Simulation summary

With PET-OMat-S (machine-learned potential), we obtain for As3Bi4Hf4Sb (I4mm, tetragonal) an enthalpy of formation of -0.15 eV per atom. With DFT-PBEsol, we obtain for Ba3Pt3Al2ZnIn3 (Cm) a calculated bandgap energy of 0.00 eV. Calculations on Cd5SSeTe3 (R3m, rhombohedral) (-0.8% strain applied along the [0001] axis) with DFT (LDA) yield a V/N of 30.3 Å³/atom. Calculations on Cu6InLi (P-6m2, hexagonal) with PET-OMAD-S (machine-learned potential) yield a bulk modulus B0 of 112 GPa. With DFT-PBEsol, we obtain for AsLa2O2SbZn2 (P4mm, tetragonal) (remark: without LO-TO splitting) an ω_max(Γ) of 406 cm^-1. Calculations on MnNb8 (I4/mmm, tetragonal) with DFT-HSE06 yield a V/N of 17.0 Å³/atom. Calculations on rock-salt TiC (Fm-3m) (-0.75% uniaxial strain along [001]) with GFN1-xTB (tight binding) yield a strain-induced change in total energy of 0.620 meV per atom and a stress along the uniaxial loading direction (positive for tension) of -2.807 GPa. With DFT-r2SCAN, we obtain for Al3AuGe2Y3 (P-62m, hexagonal) an average DOS within approximately ±0.2 eV of the Fermi level of 0.443 states/eV per atom.